{"formula": "orthorhombic Co2FeAl", "sg": "Cmmm", "xc": "DFT-PBEsol", "remark": "doubtful", "average DOS within approximately ±0.2 eV of the Fermi level [states/eV per atom]": 0.370, "spin polarization P close to the Fermi level [%]": 14.81}